Relaxed structures from a DFT study of Mn on Ga's site at the As core of the perfect 60° dislocation in GaAs (F-43m)

They can include metastable forms and reference structures, such as a clean host or a free molecule. Learned potentials proposed many of the starting structures, and made any amorphous part.

The defect in the dipole's cell (As288Ga287Mn, net moment 4 μB), relaxed in r2SCAN:
576
Lattice="18.9511 -19.7375 -0.8986 22.6495 19.7375 0.508 0 0 16.0337" pbc="T T T"
As 24.816 -0.431 -0.222
As 23.008 -3.705 0.019
Ga 18.321 -2.875 0.003
Ga 25.315 -2.867 0.021
Ga 23.177 -6.168 0.146
As 16.083 -3.749 0.089
As 20.671 -16.861 0.195
Ga 23.057 -16.039 0.18
As 23.202 -13.566 0.228
Ga 25.562 -12.763 0.248
As 25.609 -10.269 0.234
Ga 20.929 -9.451 0.223
As 20.871 -6.99 0.168
As 27.956 -6.909 0.213
Ga 16.261 -6.192 0.227
As 30.336 -3.427 0.193
Ga 16.134 -16.034 0.261
As 16.282 -13.58 0.323
Ga 18.587 -12.74 0.262
As 18.625 -10.283 0.267
Ga 27.952 -9.427 0.278
Ga 30.299 -5.982 0.277
Ga 14.068 -9.48 0.384
As 14.005 -7.056 0.39
As 11.786 -10.295 0.508
Ga 11.654 -3.041 0.459
Ga 32.88 -2.734 0.494
As 11.18 -0.673 0.479
Ga 9.472 -6.382 0.622
As 40.465 -0.436 0.644
As 7.16 -7.058 0.722
As 33.512 -0.316 0.733
Ga 35.926 0.445 0.687
As 9.476 -4.002 0.751
As 36.471 2.867 0.832
Ga 5.174 -2.856 0.872
Ga 1.254 0.437 1.008
Ga 32.142 3.965 1.005
Ga 34.448 7.037 0.957
As 5.731 -0.44 1.059
Ga 8.144 0.346 1.105
As 8.832 2.759 1.146
As 29.906 3.104 1.142
As 32.134 6.353 1.057
Ga 27.562 7.07 1.238
Ga 29.813 10.273 1.161
Ga 11.355 3.459 1.28
As 11.316 6.014 1.258
Ga 13.65 6.933 1.333
As 13.658 9.455 1.28
As 27.522 9.49 1.254
Ga 22.974 10.283 1.35
Ga 25.333 13.59 1.336
Ga 25.442 3.742 1.414
As 18.405 6.158 1.413
As 25.312 6.187 1.353
Ga 20.71 6.986 1.406
As 20.67 9.447 1.377
Ga 16.003 10.278 1.351
As 23.029 12.739 1.377
As 16.066 12.766 1.355
Ga 18.428 13.561 1.394
As 25.507 16.041 1.413
As 16.25 2.841 1.473
As 23.206 2.862 1.508
Ga 18.551 3.692 1.499
As 18.631 16.025 1.453
Ga 21.01 16.868 1.454
As 14.457 -0.537 1.576
Ga 16.68 0.394 1.688
Ga 23.61 0.423 1.737
As 21.352 -0.437 1.756
As 28.269 -0.354 1.782
As 19.509 -3.713 2.03
Ga 21.785 -2.878 1.992
As 26.598 -3.65 2.07
Ga 14.934 -2.927 2.088
Ga 28.945 -2.766 2.126
Ga 30.271 0.9 2.073
Ga 19.554 -16.024 2.209
Ga 22.048 -12.737 2.234
As 22.094 -10.269 2.23
Ga 24.423 -9.449 2.227
As 17.416 -7.011 2.232
As 24.384 -6.972 2.167
Ga 19.694 -6.169 2.164
Ga 26.711 -6.13 2.193
As 17.216 -16.881 2.25
As 19.717 -13.564 2.258
Ga 15.187 -12.73 2.343
As 29.118 -10.308 2.3
Ga 17.485 -9.458 2.277
As 31.476 -6.878 2.311
As 15.201 -10.295 2.374
Ga 12.875 -6.281 2.424
As 12.764 -3.872 2.428
Ga 10.641 -9.533 2.536
Ga 33.855 -6.117 2.454
As 34.019 -3.633 2.503
As 10.617 -7.135 2.595
Ga 36.459 -2.859 2.563
Ga 6.074 -6.211 2.749
As 36.989 -0.431 2.676
Ga 39.378 0.422 2.657
As 6.162 -3.78 2.848
Ga 8.465 -3.098 2.79
Ga 32.579 0.728 2.782
Ga 35.472 3.784 2.857
As 35.547 6.205 2.938
As 2.28 -0.415 3.032
As 33.179 3.083 2.976
As 9.071 -0.735 3.104
Ga 4.655 0.441 3.05
As 5.215 2.868 3.1
Ga 7.659 3.634 3.137
Ga 30.998 7.108 3.085
As 30.965 9.509 3.141
Ga 28.761 3.898 3.163
As 7.762 6.124 3.166
As 28.718 6.305 3.224
Ga 10.14 6.899 3.239
As 12.667 2.709 3.321
As 24.112 9.456 3.346
Ga 12.487 10.328 3.263
Ga 26.394 10.303 3.275
As 26.426 12.739 3.322
As 26.595 2.914 3.425
Ga 14.985 3.641 3.433
As 14.877 6.128 3.36
As 21.881 6.162 3.415
Ga 17.204 6.971 3.402
Ga 24.16 7.007 3.362
As 17.178 9.448 3.364
Ga 19.508 10.266 3.38
As 19.572 12.732 3.396
Ga 21.901 13.566 3.39
Ga 24.434 16.89 3.429
Ga 13.144 0.239 3.451
As 19.762 2.861 3.528
Ga 22.036 3.706 3.497
As 22.098 16.024 3.453
As 17.9 -0.442 3.737
Ga 20.157 0.415 3.725
Ga 27.034 0.498 3.733
As 24.811 -0.43 3.789
As 23.004 -3.704 4.029
Ga 18.335 -2.877 4.019
Ga 25.312 -2.866 4.03
As 16.101 -3.752 4.11
As 20.654 -16.858 4.211
Ga 23.032 -16.022 4.206
As 23.194 -13.554 4.243
As 25.606 -10.267 4.243
Ga 20.928 -9.453 4.234
As 20.868 -6.99 4.179
As 27.956 -6.913 4.22
Ga 16.268 -6.193 4.24
Ga 23.174 -6.168 4.156
As 30.337 -3.428 4.201
Ga 16.138 -16.036 4.272
As 16.282 -13.58 4.334
Ga 25.555 -12.757 4.262
Ga 18.587 -12.741 4.273
As 18.623 -10.282 4.279
Ga 27.953 -9.433 4.284
Ga 30.299 -5.985 4.284
Ga 14.074 -9.489 4.398
As 14.017 -7.068 4.408
Ga 11.647 -3.027 4.44
As 11.145 -0.652 4.425
As 11.792 -10.303 4.512
Ga 32.883 -2.735 4.502
Ga 9.474 -6.384 4.623
As 7.161 -7.06 4.726
As 9.474 -4.002 4.745
As 40.432 -0.435 4.662
As 33.518 -0.317 4.741
Ga 35.934 0.444 4.696
As 36.474 2.868 4.842
Ga 5.165 -2.859 4.87
Ga 8.119 0.335 5.05
Ga 1.2 0.445 5.038
Ga 32.142 3.964 5.012
Ga 34.45 7.031 4.964
As 5.702 -0.441 5.06
As 8.82 2.746 5.147
As 29.906 3.105 5.149
As 32.135 6.351 5.064
Ga 27.562 7.069 5.246
Ga 29.814 10.27 5.167
Ga 11.352 3.454 5.281
As 11.314 6.007 5.265
Ga 13.649 6.928 5.34
As 13.655 9.451 5.287
As 27.521 9.489 5.262
Ga 25.33 13.586 5.342
Ga 25.442 3.741 5.423
As 18.403 6.156 5.42
As 25.312 6.186 5.362
Ga 20.709 6.984 5.414
As 20.667 9.445 5.385
Ga 16 10.275 5.359
Ga 22.972 10.281 5.357
As 23.025 12.737 5.384
As 16.063 12.763 5.363
Ga 18.423 13.559 5.403
As 25.5 16.038 5.418
As 16.248 2.839 5.481
As 23.206 2.861 5.517
Ga 18.55 3.69 5.506
As 18.622 16.023 5.463
Ga 20.996 16.866 5.466
As 14.447 -0.54 5.577
Ga 16.672 0.392 5.691
As 21.348 -0.437 5.777
As 28.27 -0.354 5.789
Ga 23.608 0.422 5.753
Ga 21.786 -2.878 6.007
As 19.509 -3.712 6.05
As 26.598 -3.651 6.077
Ga 14.929 -2.925 6.094
Ga 28.946 -2.766 6.133
Ga 30.273 0.899 6.074
Ga 19.552 -16.024 6.23
As 22.094 -10.268 6.242
Ga 24.423 -9.448 6.239
As 24.385 -6.972 6.176
Ga 19.693 -6.168 6.178
Ga 26.712 -6.131 6.199
As 17.214 -16.881 6.265
As 19.717 -13.563 6.272
Ga 22.047 -12.736 6.253
As 29.118 -10.312 6.308
Ga 17.483 -9.455 6.291
As 17.413 -7.006 6.251
As 31.475 -6.88 6.319
Ga 15.187 -12.729 6.356
As 15.2 -10.293 6.392
Ga 12.871 -6.272 6.426
As 12.752 -3.86 6.42
Ga 10.644 -9.545 6.537
Ga 33.854 -6.118 6.464
As 34.019 -3.634 6.514
As 10.621 -7.15 6.589
Ga 36.458 -2.86 6.576
As 36.985 -0.431 6.693
Ga 39.371 0.422 6.684
Ga 6.069 -6.222 6.751
As 6.148 -3.791 6.845
Ga 8.447 -3.113 6.779
Ga 32.58 0.727 6.788
Ga 35.472 3.785 6.867
As 2.262 -0.416 7.038
As 33.178 3.083 6.985
As 35.546 6.208 6.95
As 9.039 -0.744 7.05
Ga 4.629 0.44 7.053
As 5.207 2.864 7.108
Ga 7.651 3.629 7.143
Ga 30.998 7.105 7.091
As 30.966 9.504 7.147
Ga 28.761 3.897 7.172
As 7.76 6.12 7.172
As 28.718 6.303 7.232
Ga 10.139 6.895 7.248
As 12.665 2.711 7.326
Ga 12.486 10.325 7.271
Ga 26.391 10.298 7.282
As 26.42 12.733 7.329
Ga 13.137 0.244 7.449
As 26.595 2.912 7.433
Ga 14.983 3.643 7.439
As 14.875 6.129 7.369
As 21.879 6.159 7.423
Ga 17.203 6.97 7.41
Ga 24.158 7.004 7.369
As 17.177 9.447 7.372
As 24.109 9.452 7.353
Ga 19.506 10.265 7.388
As 19.569 12.73 7.404
Ga 21.898 13.564 7.398
Ga 24.427 16.887 7.436
As 19.758 2.86 7.537
Ga 22.033 3.703 7.505
As 22.093 16.022 7.461
Ga 20.134 0.413 7.742
Ga 27.039 0.498 7.741
As 17.865 -0.44 7.758
As 24.817 -0.431 7.797
As 23.009 -3.705 8.039
Ga 18.319 -2.873 8.033
Ga 25.316 -2.867 8.039
As 16.077 -3.736 8.131
As 20.664 -16.86 8.227
Ga 23.05 -16.035 8.235
Ga 20.929 -9.451 8.244
As 20.871 -6.989 8.188
As 27.956 -6.911 8.227
Ga 23.177 -6.168 8.165
As 30.336 -3.428 8.209
Ga 16.134 -16.036 8.284
As 16.282 -13.581 8.344
As 23.2 -13.563 8.256
Ga 25.561 -12.763 8.277
Ga 18.586 -12.74 8.284
As 18.625 -10.283 8.288
As 25.609 -10.27 8.252
Ga 27.953 -9.43 8.292
Ga 16.255 -6.181 8.256
Ga 30.299 -5.984 8.292
Ga 14.066 -9.474 8.411
As 14 -7.048 8.425
Ga 11.631 -3.016 8.431
As 11.11 -0.643 8.363
As 11.785 -10.293 8.528
Ga 32.881 -2.734 8.511
Ga 9.476 -6.417 8.613
As 7.157 -7.07 8.728
As 9.477 -4.041 8.713
As 40.45 -0.436 8.68
Ga 35.926 0.445 8.708
As 33.512 -0.315 8.751
Ga 5.16 -2.871 8.869
As 36.471 2.868 8.852
Ga 8.058 0.362 8.965
Ga 32.143 3.966 9.021
Ga 34.448 7.039 8.976
As 5.675 -0.446 9.053
Ga 1.23 0.44 9.07
As 32.134 6.354 9.074
As 8.812 2.745 9.154
As 29.906 3.106 9.158
Ga 29.811 10.263 9.172
Ga 11.344 3.449 9.283
As 11.312 6.006 9.276
Ga 13.648 6.928 9.349
Ga 27.56 7.065 9.253
As 13.656 9.451 9.296
As 27.518 9.483 9.268
Ga 25.326 13.583 9.348
Ga 25.441 3.74 9.431
As 18.401 6.153 9.428
As 25.31 6.183 9.369
Ga 20.707 6.981 9.422
As 20.666 9.443 9.392
Ga 16.001 10.275 9.368
Ga 22.97 10.278 9.365
As 23.023 12.735 9.392
As 16.065 12.764 9.372
Ga 18.426 13.559 9.414
As 25.493 16.036 9.423
As 16.241 2.842 9.49
As 23.205 2.86 9.525
Ga 18.547 3.687 9.515
As 18.628 16.023 9.474
Ga 21.005 16.866 9.481
As 14.352 -0.516 9.64
Ga 16.617 0.39 9.714
As 21.352 -0.439 9.779
As 28.271 -0.354 9.798
Ga 23.61 0.422 9.757
Ga 21.786 -2.879 10.013
As 19.509 -3.713 10.053
As 26.601 -3.652 10.086
Ga 14.899 -2.903 10.118
Ga 28.947 -2.766 10.142
Ga 30.272 0.902 10.088
Ga 19.553 -16.024 10.239
As 22.096 -10.268 10.249
Ga 24.426 -9.45 10.246
As 24.387 -6.973 10.184
Ga 19.694 -6.168 10.184
Ga 26.714 -6.131 10.208
As 17.214 -16.882 10.274
As 19.718 -13.564 10.279
Ga 22.05 -12.736 10.26
As 29.12 -10.302 10.314
Ga 17.483 -9.456 10.297
As 17.414 -7.008 10.253
As 31.477 -6.875 10.327
Ga 15.185 -12.729 10.362
As 15.199 -10.293 10.395
Ga 12.847 -6.247 10.444
As 12.71 -3.822 10.445
Ga 33.856 -6.115 10.472
As 34.02 -3.631 10.522
Ga 10.637 -9.528 10.555
As 10.6 -7.128 10.615
Ga 36.459 -2.859 10.584
Ga 8.429 -3.223 10.746
As 36.985 -0.43 10.7
Ga 39.372 0.421 10.691
Ga 6.056 -6.243 10.754
As 6.12 -3.821 10.846
Ga 32.578 0.729 10.799
As 8.957 -0.855 10.877
Ga 35.47 3.787 10.876
As 33.177 3.084 10.994
As 35.544 6.208 10.958
As 2.321 -0.419 11.063
Ga 4.728 0.413 11.121
As 5.246 2.853 11.13
Ga 30.997 7.109 11.101
Ga 7.704 3.614 11.202
Ga 28.761 3.899 11.18
As 7.771 6.115 11.182
As 28.718 6.306 11.241
As 30.962 9.51 11.159
Ga 10.142 6.908 11.259
Ga 12.489 10.332 11.279
Ga 26.386 10.289 11.289
As 26.41 12.721 11.334
As 12.645 2.769 11.366
As 26.596 2.913 11.441
As 14.878 6.136 11.38
As 21.877 6.157 11.431
Ga 17.207 6.972 11.419
Ga 24.156 7 11.378
As 17.18 9.45 11.381
As 24.105 9.447 11.362
Ga 19.51 10.267 11.397
As 19.575 12.732 11.414
Ga 21.905 13.566 11.409
As 19.757 2.859 11.545
Ga 14.989 3.652 11.452
Ga 22.032 3.702 11.514
As 22.109 16.024 11.473
Ga 24.447 16.892 11.454
Ga 13.08 0.331 11.559
As 17.877 -0.443 11.747
Ga 20.142 0.413 11.739
Ga 27.038 0.498 11.749
As 24.816 -0.431 11.804
As 23.009 -3.705 12.045
Ga 18.323 -2.876 12.034
Ga 25.316 -2.867 12.046
As 16.083 -3.746 12.122
As 20.667 -16.861 12.23
Ga 23.053 -16.033 12.227
As 20.871 -6.99 12.194
As 27.958 -6.911 12.237
Ga 23.178 -6.169 12.172
As 30.337 -3.427 12.218
Ga 16.134 -16.035 12.29
As 23.203 -13.561 12.26
Ga 25.567 -12.763 12.28
Ga 18.586 -12.74 12.29
As 18.625 -10.283 12.294
As 25.611 -10.27 12.26
Ga 20.93 -9.452 12.251
Ga 27.954 -9.429 12.301
Ga 16.258 -6.19 12.256
Ga 30.3 -5.983 12.301
As 10.915 -0.676 12.276
As 16.282 -13.58 12.35
Ga 14.065 -9.477 12.412
As 14.001 -7.052 12.419
As 11.785 -10.294 12.535
Ga 11.551 -3.051 12.476
Ga 32.881 -2.734 12.52
Ga 9.452 -6.389 12.649
As 7.143 -7.066 12.745
As 40.453 -0.435 12.684
Ga 35.926 0.446 12.715
As 9.393 -4.006 12.78
As 33.512 -0.315 12.76
Ga 5.198 -2.841 12.885
As 36.47 2.868 12.86
As 5.943 -0.491 13.03
Mn 8.518 0.194 13.027
Ga 32.141 3.967 13.03
Ga 34.447 7.038 12.983
Ga 1.234 0.436 13.065
As 32.133 6.355 13.082
As 8.92 2.725 13.169
As 29.905 3.107 13.167
Ga 29.807 10.267 13.186
Ga 11.323 3.538 13.318
As 11.336 6.063 13.289
Ga 27.559 7.067 13.264
As 13.666 9.47 13.305
As 27.516 9.485 13.279
Ga 25.441 3.74 13.44
As 18.402 6.156 13.438
As 25.31 6.184 13.378
Ga 13.664 6.956 13.362
Ga 20.709 6.984 13.431
As 20.669 9.445 13.402
Ga 16.008 10.286 13.377
Ga 22.974 10.281 13.375
As 23.033 12.738 13.402
As 16.069 12.772 13.38
Ga 18.43 13.564 13.421
Ga 25.339 13.588 13.359
As 25.529 16.038 13.433
As 16.244 2.844 13.501
As 23.205 2.86 13.533
Ga 18.549 3.69 13.525
As 18.631 16.026 13.481
Ga 21.009 16.868 13.487
As 14.397 -0.528 13.605
Ga 16.645 0.395 13.694
As 21.352 -0.439 13.782
As 28.271 -0.354 13.806
Ga 23.61 0.422 13.764
Ga 21.786 -2.879 14.018
As 19.509 -3.714 14.058
As 26.6 -3.651 14.094
Ga 14.905 -2.927 14.1
Ga 30.271 0.902 14.094
Ga 19.553 -16.023 14.239
As 24.387 -6.972 14.192
Ga 19.694 -6.169 14.189
Ga 26.714 -6.13 14.217
Ga 28.947 -2.766 14.151
As 17.214 -16.881 14.279
As 19.718 -13.563 14.285
Ga 22.05 -12.735 14.263
As 22.096 -10.268 14.256
As 29.12 -10.297 14.328
Ga 17.483 -9.458 14.303
Ga 24.426 -9.449 14.253
As 17.415 -7.01 14.257
As 31.477 -6.874 14.337
Ga 15.185 -12.728 14.368
As 15.199 -10.293 14.399
Ga 12.856 -6.262 14.439
As 12.721 -3.842 14.438
Ga 33.857 -6.114 14.48
As 34.02 -3.631 14.53
Ga 10.637 -9.53 14.561
As 10.605 -7.131 14.621
Ga 36.46 -2.858 14.591
As 36.986 -0.43 14.706
Ga 39.373 0.422 14.694
Ga 6.077 -6.203 14.779
Ga 32.577 0.729 14.807
As 6.163 -3.771 14.878
Ga 8.458 -3.052 14.853
Ga 35.469 3.787 14.883
As 2.358 -0.421 15.035
Ga 4.789 0.405 15.01
As 33.177 3.084 15.002
As 35.544 6.209 14.965
As 5.259 2.852 15.109
Ga 7.712 3.617 15.125
Ga 30.997 7.109 15.111
As 9.129 -0.701 15.211
Ga 28.761 3.899 15.19
As 7.775 6.117 15.189
As 30.963 9.51 15.167
As 12.657 2.726 15.343
As 28.718 6.306 15.25
Ga 10.142 6.916 15.27
Ga 12.49 10.334 15.29
Ga 26.394 10.305 15.301
As 26.429 12.741 15.35
As 14.88 6.133 15.388
As 21.88 6.161 15.44
Ga 17.206 6.973 15.429
Ga 24.159 7.007 15.387
As 17.181 9.451 15.39
As 24.112 9.456 15.372
Ga 19.51 10.268 15.406
As 19.577 12.734 15.422
Ga 21.907 13.568 15.415
Ga 24.457 16.894 15.447
Ga 13.137 0.256 15.512
As 26.595 2.914 15.45
Ga 14.976 3.644 15.464
Ga 22.035 3.705 15.522
As 22.115 16.026 15.476
As 19.76 2.861 15.553
As 17.878 -0.441 15.749
Ga 20.143 0.413 15.742
Ga 27.038 0.499 15.757
